Calculated properties

Q: What does PBEsol on r²SCAN geometries give for dissolved Ni in Mo3Si (Pm-3n) (rich limits set by the pure elements or spontaneous vacancies, ignoring other compounds) (remark: the same calculation in r2SCAN missed its lab check; this route is in doubt)?
A: The equilibrium activation energy of diffusion by Mo vacancies, from its most stable site (Mo-rich) is 5.48 eV and the equilibrium activation energy of diffusion by Mo vacancies, from its most stable site (Si-rich) is 3.51 eV.

Q: What does RPBE on r²SCAN geometries give for rhenium impurity atoms dissolved in molybdenum mononitride (Pnma, no. 62) (chemical-potential range limited by precipitation of the pure elements or by vacancies forming spontaneously, without other compounds as competing phases) (remark: the same calculation in r2SCAN missed its lab check; the perfect host can distort, which makes this less sure; this route is in doubt)?
A: The equilibrium activation energy of diffusion by Mo vacancies, from its most stable site (Mo-rich) is 3.03 eV and the equilibrium activation energy of diffusion by Mo vacancies, from its most stable site (N-rich) is 2.59 eV.